Simulation summary

WV₂MoO₁₀ (space group No. 81) by HSE06 hybrid DFT => computed Eg 2.10 eV
CaMg₂Ni₃H₉ (space group No. 164) by revPBE => computed Eg 0.00 eV